Computed values

In-Zn-O in the amorphous phase (In:Zn at. ratio 5:1), In atom (bonded to 6 O; 3.63 Å from the defect) at an O vacancy (charge +2; the missing O was bonded to 2 In and 1 Zn; nearest metals Zn at 2.1 Å, In at 2.5 Å, In at 2.5 Å, Zn at 2.6 Å and In at 3.4 Å) / HSE06 on r2SCAN geometries (remark: such values missed their lab check, which had only other elements; a learned potential made the glass; the sign means little, as η is near 1) / quadrupole coupling C_Q of ¹¹⁵In -139 MHz
zinc-blende GaAs, nitrogen–gallium complex (N_As–Ga_As), charge 0, spin 1, about Cs symmetry, nucleus: As with 4 Ga at 2.45 to 2.47 Å, 4.02 Å from the atom with the most spin, mean of 2 alike, the lower in isotropic coupling's size of 2 such / DD-PBE0 on HSE06 geometries (remark: the ground state is unsure) / quadrupole coupling eQVzz/h of ⁷⁵As 8.48 MHz / net spin on the atom (in its Voronoi cell) 0.042 electrons
abstraction AlH(CH3)2(g) + F(g) → AlH(CH2)(CH3)(g) + HF(g) / ωB97M-V//ωB97X-D3(BJ) / reaction enthalpy at 298 K -150.1 kJ/mol / Gibbs energy of reaction at 100 °C and 1 bar -154.9 kJ/mol / Gibbs energy of reaction at 200 °C and 1 bar -156.8 kJ/mol / Gibbs energy of reaction at 300 °C and 1 bar -158.8 kJ/mol / Gibbs energy of reaction at 400 °C and 1 bar -160.8 kJ/mol
bare Pt(111), ordered monolayer of the phosphonic acid C6H7O3P (R-PO(OH)2 → RPO3* + H2, R = phenyl), 3.75 molecules per nm², 1 per cell / r2SCAN+rVV10 on rev-vdW-DF2 geometries (remark: this kind of calculation missed its lab check; such changes were mostly too negative) / change in work function on coating -1.63 eV
amorphous Ga-Zn oxide (Ga:Zn = 1:2), O atom (bonded to 1 Ga and 2 Zn at 1.83 to 2.00 Å), defect-free, quenched sample 7 / HSE06 on r2SCAN geometries (remark: such values missed their lab check; a learned potential made the glass) / quadrupole coupling C_Q of ¹⁷O 3.43 MHz
amorphous 1:3:2 indium-gallium-zinc oxide, Ga atom (bonded to 5 O at 1.89 to 2.08 Å), melt-quench model no. 8, without defects / r²SCAN (remark: such values missed their lab check; a learned potential made the glass) / quadrupole coupling C_Q of ⁷¹Ga 11.0 MHz / field-gradient asymmetry η 0.88
O interstitial close to the Ge(001)/Al2O3 interface, 1.5 Å into the Ge from interface 2, the lower (001) face of Ge against Al2O3, bonded to 2 Ge at charge 0, bonded to 1 Al + 2 Ge at charge -2 / r²SCAN (remark: one site in one model; not converged with the cell's size; the same calculation in HSE06 missed its lab check) / effective correlation energy U (charge -1) -0.58 eV
bare θ-TaN(0001), ending in Ta, C atom (in CH2O; bonded to H and O, and to 3 Ta of the surface) of reacted HCOOH (split into CH2O (on Ta) and O (on Ta)), coverage 1.12 per nm² / PBEsol ΔSCF on r2SCAN+rVV10 geometries (remark: its lab check passed, but had no case like this; the surface is metastable, as it has a lower form; other products may be lower) / core-level C 1s binding energy (from the Fermi level, calibrated to one measured line) 284.66 eV
fluorinated monoclinic HfO2(001), with 7.6 bridging F per nm², C atom (bonded to 3 H and C; one of 2 alike) of intact adsorbed Ru(EtCp)2, coverage 0.95 per nm² / HSE06 ΔSCF on r2SCAN+rVV10 geometries (remark: not checked against measurements; one of several forms of this termination; the surface is metastable, as it has a lower form) / core-level C 1s binding-energy shift (relative to C bonded to 3 H and C in gaseous Ru(EtCp)2) -0.36 eV
otherwise pristine GaP(110) surface, reaction PH3(g) + CH3* → PH2* + CH4(g) (exchange with a surface group; the molecule's H atom bonds to the surface group's C atom, and the rest of the molecule stays on the surface) at a surface Ga atom, with H bonded to a neighboring P, cell area 1.25 nm² / HSE06-D3(BJ)//r2SCAN+rVV10 (remark: not checked against measurements) / activation barrier (from the adsorbed state) 1.17 eV / transition-state energy (relative to the separated reactants) 0.10 eV / reverse barrier (from the adsorbed products) 1.14 eV
the second transition state in the aqueous cleavage of the Si-O bond of Si((CH2)3NH2)(OH)2-OSiH3 (a cluster model of a low-k film or a silane's monolayer) by acid hydrolysis with H3O⁺, 3 further explicit waters, etchant at 1 mol/L, associative path; at this point: H transfer / B3LYP-D4/C-PCM / Si-O distance (bond to the leaving group) 1.782 Å / magnitude of the imaginary frequency 478 cm-1
4H-SiC in P63mc, hexagonal, magnesium–gallium complex (Mg_Si–Ga_Si), 4H polytype, charge 0, Cs symmetry, local vibrational mode: the highest of 3, mostly of atoms other than the defect's Mg, in a phonon gap / PBEsol at r2SCAN's lattice (remark: its lab check passed, but had no case like this) / harmonic wavenumber 654 cm-1
Al_Ga near the a-HfO2/a-InGa3Zn2O8 interface, site in the amorphous InGa3Zn2O8 film, 0.6 Å off interface 2, CN = 4 (O) / HSE06 (remark: one site in one model; shallow levels aren't counted) / stable charge across the gap of amorphous InGa3Zn2O8 0.00 e
amorphous InGaZnO4 (cooled at 3 K/ps), Zn atom (bonded to 4 O; 3.51 Å from the defect) at an O vacancy with one H 2.2 Å away (charge -1; as H on metal; the missing O was bonded to 2 Ga and 1 Zn; the metals nearest to the vacant site are Ga at 1.6 Å, Ga at 1.6 Å, Zn at 2.1 Å, Ga at 3.2 Å and Zn at 3.4 Å) / r²SCAN (remark: such values missed their lab check; a learned potential made the glass; metals trap two of the electrons, and in HSE06 such forms are almost never as stable as charge +1) / quadrupole coupling C_Q of ⁶⁷Zn -21.3 MHz / field-gradient asymmetry η 0.47
reaction Rh(C2H4)2(acac)* → Rh(C2H4)(acac)* + C2H4* on Rh(211) precovered with 5.6 CH3 per nm², 1.78 nm² cell, acac: acetylacetonate / optB88-vdW//rev-vdW-DF2 (remark: the same calculation in rev-vdW-DF2 missed its lab check on clean surfaces' barriers; DFT didn't follow the whole path; it binds differently on the clean surface) / energy of the transition state less that on the clean surface, both relative to the gas 1.71 eV
zinc blende ZnO with Na on 25% of the cation sites and Al on 25% of the cation sites, stress-free, one quasi-random Zn24Na12Al12O48 cell / r2SCAN+rVV10 / effective coordination number of Zn 3.6 / mean bond length of Zn 1.956 Å / effective coordination number of Al 3.9 / mean bond length of Al 1.783 Å / effective coordination number of Na 3.9 / mean bond length of Na 2.184 Å
Si dangling bond with one Ge, one O and one Si neighbour near the interface of HfO2/SiO2 on (001)-oriented Si0.5Ge0.5 strained to Si, 0.4 Å into the Si0.5Ge0.5 from interface 4, the lower (001) face of Si0.5Ge0.5 against SiO2, total charge 0, reaction: Si• + H2O → Si-OH + H / r2SCAN+rVV10 (remark: one path at one site in one model; the released atom ends up bonded, not free; not checked against measurements) / energy of the initial state relative to the neutral dangling bond alone and H2O in the gas -1.59 eV / energy of the final state relative to the neutral dangling bond alone and H2O in the gas -1.80 eV
amorphous 5:1:6 indium-gallium-zinc oxide, O atom (neighbours Ga at 1.86 Å (which has 4 O), In at 2.13 Å (4 O), In at 2.19 Å (5 O); 1.49 Å from the defect) at an O vacancy (charge +2; the missing O was bonded to 2 In and 1 Ga; nearest metals Ga at 1.8 Å, In at 2.4 Å, In at 2.6 Å, Zn at 3.2 Å and In at 3.5 Å), broadening width 1 eV, energies corrected to reproduce the experimental peak in ZnO / LAK with a full core hole on r2SCAN geometries (remark: not checked against measurements; a learned potential made the glass) / peak cross-section of the O K-edge absorption (1st of 3 peaks) 1.15 Mb / peak cross-section of the O K-edge absorption (2nd of 3 peaks) 0.60 Mb / peak cross-section of the O K-edge absorption (3rd of 3 peaks) 0.43 Mb
gas-phase proton-transfer ligand exchange between ZnCl2 and (CH3)2NNH2 forming Zn(CH3N(CH3)NH)Cl + HCl / ωB97X-D3(BJ) / Zn-N distance (new bond in the first product) 1.83 Å / Zn-N Mayer bond order (new bond in the first product) 1.08 / Hirshfeld charge on the Zn in the first product 0.52 e / H-Cl distance (new bond in the second product) 1.28 Å / H-Cl Mayer bond order (new bond in the second product) 0.99
the gas-phase protolysis Al(CH3CH(CH3)O)(CH3)2 + CH3CH2OH → Al(CH3CH2O)(CH3)2 + CH3CH(CH3)OH / ωB97X-D3(BJ) / Al-O distance (new bond in the first product) 1.70 Å / Al-O Mayer bond order (new bond in the first product) 1.14 / Hirshfeld charge on the Al in the first product 0.61 e / H-O distance (new bond in the second product) 0.96 Å / H-O Mayer bond order (new bond in the second product) 0.98
wet-etch step in which aqueous HF2⁻ breaks the Ge-Si bond of the SiGe cluster model Ge(SiH3)(OH)2-SiH3, plus 6 explicit H2O, etchant conc. 1 M, proceeding associatively / LC-ωPBE-D3(BJ)/SMD//B3LYP-D4 (remark: this method missed its lab check; ωB97M-V's barriers for Ge and SiGe are far above those from measured etch rates) / Gibbs energy barrier at 25 °C (largest rise from the reactants or any minimum reached first) 148.2 kJ/mol / log10 of the Eyring rate per bond in s⁻¹ (25 °C, 1 mol/L of etchant) -13.2
the reaction Ti(CH3)Cl3* + AlH2* → Ti(CH3)Cl2* + AlH2Cl* on Al-terminated Al3Ti(110) / r2SCAN+rVV10//rev-vdW-DF2 (remark: the same calculation in rev-vdW-DF2 missed its lab check; may include the slab's own magnetism) / activation barrier from the separately adsorbed reactants 0.29 eV
Pca2₁ HfO2 with Si on 3.12% and Ti on 3.12% of the cation sites, stress-free, one Hf30SiTiO64 SQS, homogeneous ferroelectric reversal along the tetragonal-mediated path / r2SCAN+rVV10 (remark: the tetragonal structure is distorted) / volume per cation site (at the transition state) 33.19 Å³ / theoretical band gap (at the transition state) 3.6 eV
Se-doped BAs (F-43m, 3.12% of As sites substituted, 1.1×10²¹ cm⁻³), periodic dopants in charge state q = 0, undoped lattice parameters from r2SCAN / r²SCAN (remark: the same calculation in HSE06 missed its lab check) / change from spin-orbit coupling in the optical effective mass (undoped host with as many electrons in rigid bands) 0.0 %
GaN:P (P63mc, [P] = 2.7×10²¹ cm⁻³, 6.25% of N sites), periodic charge-neutral doping, pristine r2SCAN lattice constants, SOC not included / LAK on r2SCAN geometries (remark: not checked against measurements) / shift of the conduction band edge on doping (aligned at the host's cores) 0.089 eV / spectral weight kept by the conduction band edge 88 % / share of the conduction band edge on P 1.1 %
shorted MIM capacitor with a wurtzite GaN(0001) layer and LaNiO3(001) electrodes (LaO termination), 8 cation planes thick, cubic perovskite LaNiO3 strained to fit the film, single domain, planes counted from the interface that the polarization points away from / r2SCAN+rVV10 (remark: not checked against measurements; an electrode reconstructed; an interface reacted) / out-of-plane polar cation-anion offset in cation plane 7 0.63 Å / out-of-plane polar cation-anion offset in cation plane 8 0.61 Å
amorphous-phase LaAlO3, reaction Al-O + H2 → Al-H + H-O of one molecule with one Al-O bond, average of 3 typical bonds / r2SCAN on r2SCAN+rVV10 geometries (remark: the same calculation in r2SCAN+rVV10 missed its lab check on reaction energies; a learned potential made the glass; the search is unsure in glasses with a metal; many such bonds gave no path; at some sites the attacked bond doesn't fully break) / reaction energy (from the free gas and the empty glass, negative if favourable) 1.73 eV
(100) slab in vacuum with 2 cation layers cleaved from bulk α-PbO2-type GeO2 (space group Pbcn), indices defined for lattice constants 4.3, 5.3, 4.8 Å, nothing adsorbed / r2SCAN+rVV10 (remark: not checked against measurements) / energy of the crystal that it was cut from relative to the bulk rutile (P42/mnm) phase 99.7 meV per cation
gaseous MnEt(CO)4⁺, doublet, cation of: tetracarbonyl(ethyl)manganese / r2SCAN-D4//ωB97X-D3(BJ) / electronic energy of the quartet relative to the doublet 1.16 eV
amorphous 4:2:3 indium-gallium-zinc oxide, O atom (neighbours Ga at 1.93 Å (which has 3 O), Zn at 2.06 Å (5 O), In at 2.11 Å (6 O), In at 2.30 Å (6 O); 3.07 Å from the defect) at an O vacancy (charge 0; the missing O was bonded to 1 In, 1 Ga and 1 Zn; nearest metals Ga at 1.7 Å, Zn at 1.9 Å, In at 2.4 Å, Zn at 3.0 Å and Zn at 3.5 Å) / r2SCAN ΔSCF (remark: not checked against measurements; a learned potential made the glass) / core-level O 1s binding-energy shift (relative to its element's mean in the defect-free film) -0.29 eV
bare RuAl(110) surface, surface Ru atom (bonded to 6 Al and 4 Ru, and to 3 C of the adsorbate; 0.4 Å above the adsorbate-free surface's top heavy atom) beside intact adsorbed (2,4-dimethylpentadienyl)(ethylcyclopentadienyl)ruthenium, areal coverage of 1.00 per square nanometer / r2SCAN on r2SCAN+rVV10 geometries (remark: partly dissociated, with a bond stretched by over 18%) / Bader charge of Ru (ground state) -1.07 e / Bader charge of Ru (with the core hole, counting its charge) -1.06 e
pristine TiN(100), one impact of a neutral 25 eV Ar atom, normal incidence, on a line 0.63 Å from N at the top and 1.49 Å from Ti 0.2 Å below the top, slab at 0 K, depth measured down from the highest host atom, negative above it / r2SCAN molecular dynamics (remark: one trajectory, not a mean) / kinetic energy of the projectile (at 41.2 fs) 0.64 eV / kinetic energy of the projectile (at 77.6 fs) 1.39 eV / kinetic energy of the projectile (at 99.6 fs) 2.14 eV / kinetic energy of the projectile (at 118.6 fs) 2.94 eV / kinetic energy of the projectile (at 149.9 fs) 3.93 eV / kinetic energy of the projectile (at 164.5 fs) 4.01 eV